Computed values

When Ca5Pb4Al (space group P4/mmm) is calculated with DFT-r2SCAN, the heat of formation is -0.56 eV atom⁻¹. When Ge₂Hg₂SSe (space group Fmm2) is calculated with DFT (LDA) (remark: doubtful: it includes the strain energy of another functional's geometry), the heat of formation is -0.07 eV atom⁻¹. We ran DFT-PBEsol on MgNi₉Y₂ (space group R3m) (biaxial ε_∥ = +0.75%, (10-10) plane) and found that its net spin moment is 0.13 μ_B/atom. When B₄Nb₃ (space group Immm) (biaxial ε_∥ = +0.8%, (010) plane) is calculated with rev-vdW-DF2, the electronic density of states near the Fermi level (within about 0.2 eV) is 0.296 states/eV per atom. We ran rev-vdW-DF2 on Pt₂Se₃Te₃V (space group Cm) and found that its lattice parameter a is 19.91 Å, its b is 3.825 Å, its length of lattice vector c is 5.540 Å, its calculated density is 8.348 g/cm3, its mean nearest-neighbor separation is 2.582 Å and its ∠(a, c) of the conventional cell is 90.00 °. We ran BLYP on BaCa₃Te₄ (space group Cmmm) and found that its average volume per atom is 37.1 Å3/atom. We ran PET-OMAD-S (machine-learned potential) on Al₃GaPSb₃ (space group R3m) and found that its second-order elastic constant C44 is 24.91 GPa, its Poisson's ratio (Hill) is 0.282, its theoretical Vickers hardness (H_v, empirical model) is 4.199 GPa, its longitudinal wave velocity of the polycrystalline aggregate is 4.646 km s⁻¹, its v_t (polycrystal) is 2.562 km s⁻¹ and its θ_D^el is 284.0 K. We ran DFT-r2SCAN on O₄WY (space group I4₁/a) (at 6 GPa) and found that its average volume per atom is 11.9 Å3/atom. We ran DFT-PBEsol on As₂W (space group Cmc2₁) (uniaxial strain ε = -0.5% along [001]) and found that its electronic density of states near the Fermi level (within about 0.2 eV) is 0.212 states/eV per atom, its E_strained − E_unstrained is 0.266 meV per atom and its uniaxial stress (+ tensile, − compressive) is -1.015 GPa. When Hf₃In₂Ir₂MgNi (space group Amm2) is calculated with mBEEF (remark: doubtful: it includes the strain energy of another functional's geometry), the heat of formation is -0.61 eV atom⁻¹. When S₄Sn₃Zn (space group R-3m) is calculated with DFT-HSE06, the heat of formation is -0.38 eV atom⁻¹. We ran DFT-r2SCAN on BaO₃Ta (space group Pm-3m) and found that its electronic density of states near the Fermi level (within about 0.4 eV) is 0.238 states/eV per atom. When LuNiO3 (space group Pnma) is calculated with DFT-HSE06, the net spin moment is 0.20 μ_B/atom. When Co₂NiPdPt₂ (space group P4mm) (biaxial ε_∥ = -0.75%, (001) plane) is calculated with DFT-PBEsol, the lattice parameter a is 2.639 Å, the length of lattice vector c is 10.97 Å, the calculated density is 14.64 g/cm3, the mean nearest-neighbor separation is 2.602 Å, the smallest first-neighbour distance of palladium is 2.592 Å and the largest Pd–ligand distance in the first coordination shell is 2.639 Å. We ran SCC-DFTB+LJ (tight binding) on C₂₈H₃₀O₂S₂ (space group P-1) (at 2 GPa) and found that its calculated minimum direct band gap is 1.524 eV. When Al₂FeOV₄ (space group P-3m1) is calculated with GAM, the average volume per atom is 12.2 Å3/atom.